Computed values

C7H7ClO4 in P-1, under biaxial strain of +4.5% in the (010) plane, other dimensions fixed | DSH | calculated bandgap: 6.00 eV